Simulation summary

formula  case  method  remark  result
Si(111), with one H on each top Si atom, then modified (added H: 10.4 per nm²)  recoil ejection of SiH2 from the surface, SiH₂ group with 2 Si–Si bonds to the solid and its Si at 1.48 Å below the outermost atom, launched as a whole along the outward normal, 1.15 nm² surface cell, T = 0 K  RPBE on r²SCAN geometries  the same calculation in r2SCAN missed its lab check on differences between elements' cohesive energies  frozen-fragment dissociation energy for loss of neutral SiH₂ 4.78 eV
α-cristobalite SiO₂(101) with 4.9 × 10¹⁴ F atoms/cm²  recoil ejection of O from the surface, O atom 1.42 Å below the topmost atom, with 2 O-Si bonds to the surface, recoil along the outward surface normal, 1.63 nm² cell, 0 K  r²SCAN  not checked against measurements  unrelaxed removal energy of neutral O (all atoms fixed) 9.50 eV
Si₃N₄(0001) (β phase, OH coverage: 6.0 nm⁻², NH coverage: 6.0 nm⁻²)  recoil ejection of H from the surface, momentum imparted along the outward normal to H lying 0.07 Å below the uppermost atom and held to the surface by 1 H-O bond, 1.50 nm² surface cell at 0 K  r²SCAN+rVV10 on r²SCAN geometries  not checked against measurements  unrelaxed removal energy of neutral H (all atoms fixed) 5.18 eV
H-terminated Si₀.₅Ge₀.₅(100)-(2×1) (one H per dimer atom) after addition of 1.6 HF per nm²  recoil ejection of F from the surface, momentum imparted along the outward normal to F lying 0.23 Å below the uppermost atom and held to the surface by 1 F-Si bond, 1.22 nm² surface cell at 0 K  RPBE on r²SCAN geometries  not checked against measurements  unrelaxed removal energy of neutral F (all atoms fixed) 5.98 eV